DFT results

crystal  case  functional  remark  result
bare Ru(0001) slab  C atom (in C11H13Hf; bonded to H, 2 C and Hf, and to Ru of the surface; one of 2 alike) of reacted HfCp2Me2 (split into C11H13Hf (on Ru) and CH3 (on Ru)), surface coverage 0.99 nm⁻²  r2SCAN ΔSCF on r2SCAN+rVV10 geometries  not checked against measurements; other products may be lower  core-level C 1s binding-energy shift (relative to C bonded to H, 2 C and Hf in gaseous HfCp2Me2, after adding the adsorbate-free surface's work function) -0.44 eV; initial-state part of the C 1s shift (relative to C bonded to H, 2 C and Hf in gaseous HfCp2Me2, after adding the adsorbate-free surface's work function) 2.04 eV; final-state (screening) part of the C 1s shift (relative to C bonded to H, 2 C and Hf in gaseous HfCp2Me2, after adding the adsorbate-free surface's work function) -2.48 eV
bare Mo(110) slab  C atom (bonded to 3 H and N; 2.8 Å above the adsorbate-free surface's top heavy atom; one of 4 alike) of intact adsorbed Sn(NMe2)4, surface coverage 0.89 nm⁻²  PBEsol ΔSCF on r2SCAN+rVV10 geometries  not checked against measurements; at best metastable, as a reacted form is lower  core-level C 1s binding-energy shift (relative to C bonded to 3 H and N in gaseous Sn(NMe2)4, after adding the adsorbate-free surface's work function) -0.98 eV